DFT results

When TeAsI in P2_1/m is calculated with HSE06+D3, the shortest distance from As to its first shell of neighbours is 2.685 Å and the longest distance from As to its first shell of neighbours is 3.195 Å.

We ran r2SCAN on Y6As2Sb3Bi in C2/m and found that its shortest distance from As to its first shell of neighbours is 2.935 Å and its longest distance from As to its first shell of neighbours is 2.988 Å.

We ran r2SCAN on InAuAs2 in C2/m and found that its shortest distance from As to its first shell of neighbours is 2.479 Å and its longest distance from As to its first shell of neighbours is 2.538 Å.

When Fr2AsOF5 in I4mm (P = 4.5 GPa) is calculated with HSE06 (remark: doubtful: two programs disagree under PBEsol), the shortest distance from As to its first shell of neighbours is 1.648 Å.